DFT results

At the DD-PBE0 on HSE06 geometries level, the N-vacancy pair (N_O–V_O) in zircon-type ZrSiO₄ (charge +2, spin 1/2, about Cs symmetry, nucleus: N with 1 Si at 1.77 Å and 2 Zr at 2.23 to 2.28 Å, part of the defect and with the most spin) shows a ¹⁴N Fermi contact hyperfine constant of 25.6 MHz, a ¹⁴N dipolar HFCC A_dip (A∥ = A_iso + 2A_dip) of 39.4 MHz, a ¹⁴N NQCC of 5.30 MHz and a Voronoi atomic spin population ρ of 0.875 electrons.